DFT results

| Crystal | Space group | Functional | Remark | Result |
|---|---|---|---|---|
| Tl2SbBi | P4/mmm | DFT (LDA) | - | density of states within about 0.2 eV of the Fermi energy 0.502 states/eV per atom; average Fermi velocity 6.530 10⁵ m/s |
| orthorhombic IrSbTe | Pca21 | DFT-PBEsol | doubtful | directionally averaged hole effective mass (harmonic mean) 0.287 mₑ |